Relaxed structures from a DFT study of perovskite SrZrO3 with 2 In for Zr and 1 O vacancy in 8 formula units; lowest arrangement found, stress-free

They can include metastable forms, forms that only their symmetry keeps from distorting, and reference structures, such as a clean host or a free molecule. Many lattices were held, and may come from another functional. Learned potentials proposed many of the starting structures, and made any amorphous part.

A crystal, started in the perovskite structure (2 In, 23 O, 8 Sr and 6 Zr atoms), loosely relaxed in PBEsol with the lattice free:
39
Lattice="8.1965 -0.032 0.0074 -0.0321 8.1943 0.0009 0.0074 0.0009 8.1763" pbc="T T T"
O 6.244 2.472 0.027
O 5.774 5.955 0.023
O 2.298 6.497 0.005
Sr 4.218 4.072 0.074
Sr 4.265 8.013 0.083
O 6.494 -0.002 1.747
O 4.103 1.683 1.705
O -0.003 5.823 1.68
O 2.349 4.091 1.752
Zr 2.078 2.044 2.039
Zr 2.021 6.14 2.046
Zr 6.127 2.046 2.065
Zr 6.173 6.153 2.066
O 0.004 2.354 2.34
O 4.096 6.452 2.303
O 5.851 4.108 2.39
O 1.695 8.179 2.362
Sr 3.93 0.051 4.02
Sr 8.024 4.214 4.044
Sr 8.114 0.21 4.112
O 5.808 1.668 4.085
O 2.589 2.22 4.062
Sr 3.99 4.247 4.103
O 1.825 5.752 4.082
O 6.566 6.394 4.097
O 0.01 2.479 5.68
O 4.102 6.47 5.787
O 1.83 8.182 5.804
O 5.73 4.14 5.869
In 1.968 2.092 6.084
In 6.245 2.093 6.122
Zr 2.072 6.141 6.13
Zr 6.13 6.152 6.136
O 6.321 0.011 6.527
O 2.509 4.112 6.453
O 0.005 5.891 6.463
Sr 0.156 3.977 8.142
O 1.764 1.798 8.177
Sr 0.107 8.047 8.166

A crystal, started in the perovskite structure (In2Sr8Zr6O23), relaxed in PBEsol with the lattice free:
{"group": "Pm", "cell": {"a": 8.186, "b": 8.182, "c": 8.202, "beta": 90.59}, "sites": [["In", "2c", 0.2506, 0.2363, 0.7394], ["O", "1a", 0.2228, 0, 0.6671], ["O", "1a", 0.3061, 0, 0.2659], ["O", "1a", 0.7268, 0, 0.1951], ["O", "1a", 0.8039, 0, 0.7763], ["O", "1b", 0.2046, 0.5, 0.2124], ["O", "1b", 0.7034, 0.5, 0.7169], ["O", "1b", 0.7874, 0.5, 0.2895], ["O", "2c", 0.0029, 0.3093, 0.7181], ["O", "2c", 0.0062, 0.2062, 0.2784], ["O", "2c", 0.2203, 0.2227, 0.9954], ["O", "2c", 0.2897, 0.3064, 0.4923], ["O", "2c", 0.5067, 0.2221, 0.7854], ["O", "2c", 0.5074, 0.2937, 0.2136], ["O", "2c", 0.7228, 0.2077, 0.4956], ["O", "2c", 0.787, 0.2931, 0.9973], ["Sr", "1a", 0.4871, 0, 0.0038], ["Sr", "1a", 0.4915, 0, 0.5122], ["Sr", "1a", 0.9787, 0, 0.5017], ["Sr", "1a", 0.9971, 0, 0.0176], ["Sr", "1b", 0.0096, 0.5, 0.9799], ["Sr", "1b", 0.0279, 0.5, 0.4816], ["Sr", "1b", 0.523, 0.5, 0.4701], ["Sr", "1b", 0.537, 0.5, 0.9888], ["Zr", "2c", 0.2568, 0.253, 0.2454], ["Zr", "2c", 0.7563, 0.2522, 0.7454], ["Zr", "2c", 0.7569, 0.249, 0.2456]]}

A crystal, started in the perovskite structure (In2Sr8Zr6O23), relaxed in r2SCAN+rVV10 with the lattice free:
{"group": "Pm", "cell": {"a": 8.202, "b": 8.197, "c": 8.218, "beta": 90.45}, "sites": [["In", "2c", 0.2509, 0.2378, 0.7397], ["O", "1a", 0.2223, 0, 0.676], ["O", "1a", 0.3042, 0, 0.2661], ["O", "1a", 0.7266, 0, 0.1952], ["O", "1a", 0.8012, 0, 0.7758], ["O", "1b", 0.2058, 0.5, 0.2144], ["O", "1b", 0.7055, 0.5, 0.7159], ["O", "1b", 0.7873, 0.5, 0.2873], ["O", "2c", 0.0035, 0.3076, 0.7178], ["O", "2c", 0.0063, 0.207, 0.278], ["O", "2c", 0.2212, 0.2265, 0.995], ["O", "2c", 0.2894, 0.3046, 0.4932], ["O", "2c", 0.5061, 0.2245, 0.7842], ["O", "2c", 0.5073, 0.2927, 0.2137], ["O", "2c", 0.7231, 0.2084, 0.4952], ["O", "2c", 0.7868, 0.2916, 0.9966], ["Sr", "1a", 0.4882, 0, 0.0018], ["Sr", "1a", 0.4914, 0, 0.5126], ["Sr", "1a", 0.9817, 0, 0.5024], ["Sr", "1a", 0.9987, 0, 0.0142], ["Sr", "1b", 0.0096, 0.5, 0.9818], ["Sr", "1b", 0.0258, 0.5, 0.4818], ["Sr", "1b", 0.5227, 0.5, 0.4709], ["Sr", "1b", 0.5336, 0.5, 0.9884], ["Zr", "2c", 0.2569, 0.2531, 0.2456], ["Zr", "2c", 0.7565, 0.2525, 0.745], ["Zr", "2c", 0.7569, 0.2485, 0.2451]]}

A crystal, started in the perovskite structure (In2Sr8Zr6O23), relaxed in LDA with the lattice free:
{"group": "Pm", "cell": {"a": 8.114, "b": 8.105, "c": 8.132, "beta": 90.63}, "sites": [["In", "2c", 0.2507, 0.237, 0.7396], ["O", "1a", 0.2225, 0, 0.6682], ["O", "1a", 0.3085, 0, 0.2659], ["O", "1a", 0.7262, 0, 0.1918], ["O", "1a", 0.8052, 0, 0.7773], ["O", "1b", 0.2021, 0.5, 0.2133], ["O", "1b", 0.7021, 0.5, 0.7153], ["O", "1b", 0.7886, 0.5, 0.2917], ["O", "2c", 0.0033, 0.31, 0.7171], ["O", "2c", 0.0064, 0.2041, 0.2797], ["O", "2c", 0.2189, 0.2228, 0.9953], ["O", "2c", 0.2909, 0.3065, 0.493], ["O", "2c", 0.5063, 0.2218, 0.787], ["O", "2c", 0.5073, 0.2957, 0.2123], ["O", "2c", 0.7212, 0.2059, 0.4954], ["O", "2c", 0.7881, 0.2952, 0.997], ["Sr", "1a", 0.4857, 0, 0.0037], ["Sr", "1a", 0.4904, 0, 0.5138], ["Sr", "1a", 0.9779, 0, 0.5032], ["Sr", "1a", 0.997, 0, 0.0184], ["Sr", "1b", 0.0112, 0.5, 0.9784], ["Sr", "1b", 0.029, 0.5, 0.4812], ["Sr", "1b", 0.5237, 0.5, 0.4688], ["Sr", "1b", 0.5371, 0.5, 0.9868], ["Zr", "2c", 0.2569, 0.2529, 0.2457], ["Zr", "2c", 0.7564, 0.2522, 0.7452], ["Zr", "2c", 0.7569, 0.249, 0.2453]]}
